monoclinic Zn6S5Te in C2, (100)-oriented surface, 11.6 Å thick film
functional: r2SCAN
IP: 5.89 eV

monoclinic Cu2Mg2Ca in C2/m, (010)-oriented surface, 8.1 Å thick film
functional: HSE06
calculated energy gap: 0.00 eV

BaSrAl4 in F-43m, neutral Al vacancy, 24-atom cell
functional: LDA
N(E) within ~0.4 eV of E_F: 0.536 states/eV per atom

rhombohedral H4MnAs3NS6 in R3, O-on-N substitution (O(N)), site fraction 1/4
functional: HSE06
remark: doubtful: it includes the strain energy of another functional's geometry
substitution energy E_sub: 2.72 eV